DFT results

Task: estimate the revPBE+D3(BJ) result for a nanosheet of BiSb3Se2Te4 (No. 8) (1 layer).
Answer: IP 4.98 eV

Q: What does DFT-PBE give for the ordered Sn0.25Si0.25Ge0.5(100) surface (No. 31) (10.3 Å film, hydrogen-capped)?
A: The IP is 4.49 eV.

Task: estimate the DFT (LDA) result for a nanosheet of ordered GaTe0.25Se0.25S0.5 (No. 8) (1 layer) (remark: doubtful).
Answer: IP 5.76 eV

Q: What does HSE06@PBE give for the ordered ZnS0.5Se0.5(11-20) surface (No. 160) (5.8 Å film)?
A: The IP is 6.54 eV.

Task: estimate the DFT-PBE result for the (11-20) surface of CdZn3O4 (P3m1) (8.4 Å film).
Answer: IP 5.86 eV

Q: What does DFT-PBEsol give for the Ga2AlP2Sb(11-20) surface (No. 156) (6.1 Å film)?
A: The IP is 5.15 eV.

Q: What does DFT-PBEsol give for the BiSI(010) surface (No. 62) (8.3 Å film)?
A: The IP is 5.96 eV.
Experimentally, BiSI (Pnma) has an ionisation energy of 6.1 eV (approximate, BiOI contamination on sample surface).

Q: What does DFT-PBEsol give for the ordered Al0.5Ga0.5P0.5As0.5(010) surface (No. 26) (13.6 Å film)?
A: The IP is 5.16 eV.